1. B2 ruthenium monoaluminide: SCAN E_f -0.8 eV per atom; vs expt.: formation enthalpy -120 kJ/mol, or -0.64 eV/atom